Simulation summary

HfTi2VO8 in Cmmm, neutral Ti vacancy, 24-atom cell by PBEsol (remark: doubtful: the average over energy may be far from the value at the Fermi level itself, and can even change the other way) => DOS near E_F (about ±0.4 eV) 0.341 states/eV per atom
W2Ta2S3TeSe4 in P3m1 by LDA => DOS near E_F (about ±0.4 eV) 0.430 states/eV per atom
Cd2HgSeTe2(11-20) surface in P3m1, trigonal, t_film = 9.0 Å by PBEsol => mean nearest-neighbour distance 2.686 Å, slab thickness between the outermost nuclei 7.479 Å, smallest interatomic separation 2.585 Å
ScAsSe2Te in R3m by LDA (remark: doubtful: the gap is so narrow that the bands may be inverted) => effective mass of electrons 0.60 m_0
Si6GeC5 in C2 by PBEsol => mass per unit volume 3.491 g/cm³, mean nearest-neighbour distance 1.841 Å, length of lattice vector a 4.524 Å, b-axis lattice constant 13.99 Å, lattice parameter c 4.529 Å, conventional-cell β 91.54 °
Ca2AgSi(010) surface in Amm2, orthorhombic, t_film = 7.8 Å by LDA => E_vac − E_F 3.11 eV
LiTi2O4 in I4_1/amd, tetragonal, neutral Li monovacancy (VLi), 28-site supercell, all Δμ = 0 relative to the elemental phases by PBEsol => energy of formation 2.35 eV
Rb4Ca3CdCl12 in Im-3m, cubic by RPBE (remark: doubtful) => m_h* (harmonic average over directions) 1.624 m_0